{"compound": "F_O defect in melt-quenched amorphous InGaZnO₄ (quench rate: 3 K/ps)", "system": "EF at the CBM, chemical potentials referenced to ½F₂ and ½O₂", "method": "HISS", "remark": "a learned potential made the glass; not checked against measurements; some sites trap no further electrons", "standard deviation of the formation energy over sites, charge state +1 [eV]": 0.42}
{"compound": "Cl on O's site in amorphous In-Ga oxide (In:Ga = 2:1)", "system": "Fermi level at the conduction band minimum, against ½Cl2 and ½O2", "method": "DD-PBE0", "remark": "a learned potential made the glass; not checked against measurements; some sites trap no further electrons", "standard deviation of the formation energy over sites, charge state +1 [eV]": 0.33}
{"compound": "O-site N dopant in amorphous InGaZnO (In/Ga/Zn = 2/3/1)", "system": "EF at the CBM, chemical potentials referenced to ½N₂ and ½O₂", "method": "DD-PBE0", "remark": "a learned potential made the glass; not checked against measurements, and a related check on crystals missed; a single hole may be bound too weakly", "standard deviation of the formation energy over sites, charge state 0 [eV]": 0.18}
{"compound": "O-site N dopant in amorphous InGaZnO (In/Ga/Zn = 5/1/6)", "system": "EF at the CBM, chemical potentials referenced to ½N₂ and ½O₂", "method": "HISS", "remark": "a learned potential made the glass; not checked against measurements, and a related check on crystals missed; a single hole may be bound too weakly", "standard deviation of the formation energy over sites, charge state 0 [eV]": 0.31}